First-principles data

cubic Au3NbTe4 (P-43m), temperature: 900, bands: hse06, doping: 19; Boltzmann transport at a constant relaxation time (r2SCAN's bands fitted to HSE06's, with spin-orbit coupling); Seebeck coefficient at 900 K and an electron concentration of 10¹⁹ cm⁻³ in the constant relaxation time approximation -622 μV/K; conductivity effective mass m*_c for 10¹⁹ cm⁻³ n-type doping at 900 K 2.69 mₑ; electron Fermi-surface complexity factor (carrier density 10¹⁹ cm⁻³, T = 900 K) 2.0; n-type PF_max (900 K, τ = 10 fs) 49.7 μW/(cm K²); best-axis power factor S²σ at optimal electron doping at 900 K for a relaxation time of 10 fs 49.7 μW/(cm K²); n-type power factor anisotropy at 900 K (best-axis peak over worst-axis value at the same doping) 1.0
half-Heusler NbIrGe (F-43m), temperature: 300; Boltzmann equation in r2SCAN; directionally averaged lattice contribution to the thermal conductivity at 300 K (DFT, r2SCAN) 32.4 W m-1 K-1; lattice contribution to the thermal conductivity along the least conducting axis at 300 K, calculated by solving the BTE with the r²SCAN functional 32.38 W m-1 K-1; κ_L,max/κ_L,min at 300 K (r2SCAN, BTE) 1.00; r2SCAN Boltzmann-equation mean phonon linewidth relative to frequency at 300 K 0.23 %; fractional contribution of intermode tunnelling to κ_ph at T = 300 K from the phonon Boltzmann equation in r2SCAN 0.39 %